Calculated properties

r²SCAN predicts that a Ga atom (bonded to 4 O; 3.80 Å from the defect) at an O vacancy holding one H (charge +1; as H on metal; the missing O was bonded to 1 In, 1 Ga and 1 Zn; nearest metals In at 2.1 Å, Zn at 2.4 Å, Ga at 3.3 Å, In at 3.5 Å and Zn at 3.7 Å) in low-density non-crystalline InGaZnO4 (mass density 5.24 g/cm³) (remark: not checked against measurements; a learned potential made the glass; includes a lasting rearrangement of the glass; without the cell's charged background, about 0.2 eV higher per unit of positive charge; with the core hole its sign may differ) has an initial-state Ga 1s binding energy relative to the average for gallium in the defect-free film of 0.15 eV and an initial-state chemical shift of the Ga 1s XPS binding energy from the same atom's defect-free value of 0.06 eV.